With DFT (PBEsol), we obtain for RuNbAs (F-43m) a bulk modulus K of 203 GPa.
With PET-OMat-S (machine-learned potential), we obtain for AgCu2Sn (Amm2) a bulk modulus K of 93 GPa.
With DFT (PBEsol), we obtain for NbGaBa2O6 (Fm-3m) a bulk modulus K of 167 GPa.
Calculations on InTi (Pmma) with DFT (PBEsol) yield a bulk modulus K of 104 GPa.
With PET-OMat-S (machine-learned potential), we obtain for AlYC (Cmcm) a bulk modulus K of 95 GPa.
Calculations on Mn6AlGaN2 (Fm-3m) with HSE06 hybrid DFT (remark: doubtful) yield a bulk modulus K of 13 GPa.
Calculations on Sr2CuGa3 (P-6m2) with DFT (PBEsol) yield a bulk modulus K of 46 GPa.
Calculations on Na2H2ClF3 (Pm) with DFT (PBEsol) yield a bulk modulus K of 14 GPa.
With DFT (PBEsol), we obtain for ZnNiLu2Si2 (Pmm2) (remark: doubtful: it relaxed to a cell whose proportions differ from the given one's by over 8%) a bulk modulus K of 101 GPa.
Calculations on AuNaLi2O (P4/mmm) with MACE-MPA-0 (machine-learned potential) yield a bulk modulus K of 47 GPa.
Calculations on pseudocubic Si3P4 (P-43m) with DFT (PBEsol) yield a bulk modulus K of 74 GPa.
With r²SCAN+rVV10, we obtain for ZnSnS2 (Pmc21) a bulk modulus K of 20 GPa.
With rVV10, we obtain for Mn2ZrS6 (P-3m1) a bulk modulus K of 39 GPa.
Calculations on ZnRuLaB2 (I-4m2) with HSE06 hybrid DFT yield a bulk modulus K of 121 GPa.
With PET-OMAD-S (machine-learned potential), we obtain for titanium monoselenide (TiSe) (P-6m2) a bulk modulus K of 120 GPa.
With HSE06+D3(BJ), we obtain for IrCrTe (Cmcm) a bulk modulus K of 90 GPa.
With r2SCAN meta-GGA, we obtain for InCuSc (P63/mmc) a bulk modulus K of 88 GPa.
With PET-OMat-S (machine-learned potential), we obtain for AlMgZr8 (P4/m) a bulk modulus K of 78 GPa.
Calculations on Cd2Zn2SeS3 (P1) with DFT (PBEsol) yield a bulk modulus K of 62 GPa.
With DFT (PBEsol), we obtain for Al2TiSr3O9 (P-3m1) a bulk modulus K of 169 GPa.
With HSE06 hybrid DFT, we obtain for In3Ti (I4/mmm) a bulk modulus K of 84 GPa.
Calculations on YScP2 (R-3m) with r2SCAN meta-GGA yield a bulk modulus K of 95 GPa.
Calculations on Ti5ZrO3 (P31m) with DFT (PBEsol) yield a bulk modulus K of 190 GPa.
Calculations on HfBi2MgO6 (R3) with SevenNet-0 (machine-learned potential) yield a bulk modulus K of 85 GPa.